First-principles data

According to r2SCAN, Zr2TiNi4Sb4 [I-42m] has a mean Zr on-site force constant of 209 N/m, a mean Ti on-site force constant of 144 N/m, a mean Ni on-site force constant of 144 N/m and a mean Sb on-site force constant of 172 N/m.
At the r2SCAN level, Ba₃Si₄ [P4₂/mnm] shows a mean Ba on-site force constant of 57 N/m and a mean Si on-site force constant of 113 N/m.